{"formula": "amorphous ZrO2", "case": "reaction Zr-O + CH3OH → Zr-OCH3 + H-O of one molecule with one Zr-O bond, at one 2.18 Å bond picked for a low product, with the attacked Zr bonded to 6 O, and the leaving O to 4 Zr at angles of 100°, 103° and 106° to the bond, with the molecule beside it, before it reacts", "xc": "r2SCAN+rVV10", "remark": "a learned potential made the glass; other bonds change too", "Bader charge of the attacked Zr [e]": 2.64, "Bader charge of the leaving O [e]": -1.34, "Bader charge of the molecule's O [e]": -1.26, "Bader charge of the transferred H [e]": 0.64}
{"formula": "a-Zr2Al2O7", "case": "reaction Zr-O + HBr → Zr-Br + H-O of one molecule with one Zr-O bond, at one 2.17 Å bond picked for a low transition state and for a low product, with the attacked Zr bonded to 7 O, and the leaving O to 1 Al and 2 Zr at angles of 99° and 138° to the bond, before the molecule comes", "xc": "r2SCAN+rVV10", "remark": "a learned potential made the glass", "Bader charge of the attacked Zr [e]": 2.66, "Bader charge of the leaving O [e]": -1.44}